DFT results

Compound & System & Functional & Remark & log10 of the zero-point-energy-corrected forward reaction frequency in Hz (s⁻¹) at 125 °C & log10 of the zero-point-energy-corrected forward reaction frequency in Hz (s⁻¹) at 400 °C & log10(k$_{reverse}$ [s⁻¹]) at 125 °C, incl. ZPE & log10(k$_{reverse}$ [s⁻¹]) at 400 °C, incl. ZPE \\
\hline
near-interfacial oxygen vacancy in the HfO$_{2}$/Ge(001) system & 0.4 Å into the amorphous HfO2 from interface 1, the upper (001) face of Ge against HfO2, total charge +2, reaction: H in the O vacancy + H on a nearby anion → the vacancy + H2 & r2SCAN + transition-state theory with a kT/h prefactor & one path at one site in one model; not checked against measurements & -7.5 & 1.1 & 2.0 & 6.7 \\